thermal ABC-type ALD of Al3Ta (A = TaF5, B = Al(CH3)3, C = H2) on Al-terminated Al3Ta(110), doses: 10 Pa for 2 s then 100 Pa for 10 s then 100 Pa for 10 s, with 5 s purges by a mean-field microkinetic model on rev-vdW-DF2 (worse than guessing on published processes) (remark: this model missed its lab check; saturation is unsure, as dense layers rebuild the surface; self-limited growth, off the film's composition, with solid C favoured) -> net areal density of Al atoms added per cycle at 300 °C 0.10 atoms/nm², net areal density of Ta atoms added per cycle at 300 °C 0.89 atoms/nm²
perovskite-phase SrTiO3 with Ba occupying 3 of the Sr sites in 4 formula units, lowest arrangement found, (001) film at +3% biaxial strain, space group Pmm2, pseudocubic axes a ≤ b by DFT (PBEsol) (remark: the same calculation in r2SCAN+rVV10 missed its lab check; for one orientation of the dopants; the cell is polar, so this may be a frozen ferroelectric's response; r2SCAN+rVV10 missed a lab check of how strain shifts anatase's soft mode; omits the quantum motion that keeps real SrTiO3 non-polar) -> a-axis soft-mode frequency 66 cm-1, frequency of the soft mode polarized along b 66 cm-1, soft phonon frequency for polarization along c 155 cm-1, ratio of the soft-mode dielectric strength to the ionic permittivity along a 0.11, soft-mode fraction of the ionic dielectric tensor component ε_ion,bb 0.11, c-axis soft-mode contribution normalized to the c-axis ionic dielectric constant 0.13